DFT results

Calculations on the Sb_Se defect (site 1 of 2) in Cd2HgSeTe2 (space group No. 156) (1 in 6) with r²SCAN yield a lattice parameter along the a axis of 4.546 Å, a c lattice constant of 22.42 Å, a mean distance between the dopant and its 4 nearest neighbours of 2.766 Å and a per-atom volume change ΔV/V_0 of 0.911 %.

With GGA-PBEsol, we obtain for an isolated sheet of Pt3NiO8 a lattice parameter along the a axis of 6.074 Å and a z_max − z_min of the atomic positions of 1.959 Å.

With GGA-PBEsol, we obtain for Fe3N2(100) surface (space group No. 62) (8.5 Å film) (remark: doubtful) a surface energy of 1.43 J/m².

Calculations on MgZn2Cd3S2Se4 (space group No. 8) with HSE yield a ΔE_f of -0.91 eV per atom.

Calculations on the (001) surface of La2WN4 (space group Fddd) (16.4 Å film) with HSE yield a calculated bandgap of 2.14 eV.

Calculations on Co3NiSe8 (space group C2/m) with HSE yield a N(E) within ~0.4 eV of E_F of 0.323 states/eV per atom.

With r²SCAN, we obtain for Mo substituting for W in BaWO4 (space group C2/c) (1 in 4) (remark: doubtful) a substitutional energy of 0.44 eV.

With r²SCAN, we obtain for the (001) surface of PbAl2TiO6 (space group C2/c) (5.5 Å film) a VBM depth below vacuum of 6.27 eV.

Calculations on the P_Se defect in MnFe3Se4 (space group No. 111) (1 in 16) with GGA-PBEsol yield a lattice parameter along the a axis of 5.306 Å, a c lattice constant of 5.253 Å, a mean distance between the dopant and its 4 nearest neighbours of 2.176 Å and a per-atom volume change ΔV/V_0 of -1.698 %.

With GGA-PBEsol, we obtain for Br substituting for O (6-fold site) in CsNaTiO3 (space group Cmcm) (1 in 24) a substitutional energy of 3.83 eV.

With PET-OMat-S (machine-learned potential), we obtain for Ni substituting for Fe in V3Fe (space group Pm-3n) (1 in 8) a substitutional energy of -0.05 eV.

Calculations on Ga8As5SeSb2 (space group No. 5) (far pair) with HSE yield a calculated maximum gap around the Fermi energy of 0.575 eV and a calculated HOMO-LUMO gap of 0.000 eV.